DFT results

Task: estimate the DFT-HSE06 result for Ag2Cu7 in P-31m, trigonal.
Answer: calculated electronic band gap 0.00 eV